With r²SCAN, we obtain for PbHg₃TeSe₃ in Cm, No. 8 a theoretical band gap of 0.71 eV.
With MACE-MPA-0+D3(BJ) (machine-learned potential), we obtain for Os₂Sb₂TeS in P1̄, No. 2 (-1.2% uniaxial strain along [010]) an energy relative to the unstrained cell of 1.806 meV/atom and a uniaxial stress, positive in tension of -2.386 GPa.
Calculations on InSe in I4/mmm, No. 139 (+1% biaxial strain in the (001) plane) with DFT-LDA yield a theoretical band gap of 0.00 eV. Experiment gives unstrained InSe (phase not stated) a band gap of 1.25 eV.
Calculations on Ti8CdCu3 in C2/m with PET-OMAD-S (machine-learned potential) yield a volume of 15.6 Å³/atom.